Calculated properties

With DFT (PBEsol), we obtain for a Ge2 Rh1 Y1 Zn1(100) slab in I4̄m2, tetragonal (4.0 Å thick film) a density of states within about 0.2 eV of the Fermi level of 0.518 states/eV per atom.
Calculations on a Ga1 Y1 Zn2(101̄0) slab in P6₃/mmc, hexagonal (7.4 Å thick film) with HSE06 hybrid DFT yield a calculated band gap of 0.00 eV.
Calculations on hafnium-site titanium (Ti_Hf) in Co2 Hf1 Si2 in I4/mmm, tetragonal (1 in every 5 substituted) with r2SCAN meta-GGA yield a substitution energy of 0.73 eV.
With HSE06 hybrid DFT, we obtain for the (101) surface of Sc4ZrCu5 in P4/mmm (12.6 Å film) a calculated band gap of 0.00 eV.
Calculations on a (110) film of RhNiAl2 (about 12 Å thick) with r2SCAN meta-GGA yield a work function of 4.90 eV.
Calculations on a Cl4 Cs2 O2 Ru1(101) slab in I4/mmm, tetragonal (11.6 Å thick film) with MS-PBEl yield an ionization energy of 6.16 eV.
With DFT (PBEsol), we obtain for a neutral Al vacancy (site 2 of 2) in InGa5Al2N8 in P-42m (32-atom cell) a net spin moment of the cell of 3 μB and a largest spin moment on one atom of 0.518 μB.
With r2SCAN meta-GGA, we obtain for the (100) surface of CaAg2GeSi in I4mm (6.4 Å film) a density of states within about 0.2 eV of the Fermi level of 0.347 states/eV per atom.
Calculations on Pb substituting for Tl in Tl2ZrBr6 in R-3 (1 in 8) with rVV10 yield a net spin moment of the cell of 1 μB and a largest spin moment on one atom of 0.179 μB.
Calculations on NbFe4Rh in F-43m with r2SCAN meta-GGA yield a density of states within about 0.4 eV of the Fermi level of 0.850 states/eV per atom, a spin polarisation near the Fermi level of -49.32 % and a largest spin moment on one atom of 2.645 μB.
With HSE06 hybrid DFT, we obtain for an As5 Ga4 In1(010) slab in Cm, monoclinic (4.1 Å thick film) an ionization energy of 5.62 eV.
With HSE06 hybrid DFT, we obtain for SrRu2O6 in P-31m a calculated gap between filled and empty levels of 0.266 eV.
Calculations on an Ag2 Be1 Se4 Sn1(100) slab in I4̄, tetragonal (8.8 Å thick film) with HSE06 hybrid DFT yield a calculated smallest direct gap of 1.767 eV.
With DFT (PBEsol), we obtain for a (110) film of HfPt2Au (about 12 Å thick, with Ag for the outermost Au) a mean distance to the nearest neighbour of 2.732 Å, a height between the outermost atoms of 10.05 Å and a distance from a replaced site to the nearest atom of the rest of the film of 2.835 Å.
Calculations on a Hf2 Ni1 Ti1(110) slab in P4/mmm, tetragonal (8.8 Å thick film) with DFT-LDA (remark: doubtful: it includes the strain energy of another functional's geometry) yield a surface energy of 2.19 J/m2.
Calculations on the (100) surface of ZrAu2 in I4/mmm (5.3 Å film) with DFT (PBEsol) (remark: doubtful) yield a density of states within about 0.2 eV of the Fermi level of 0.802 states/eV per atom.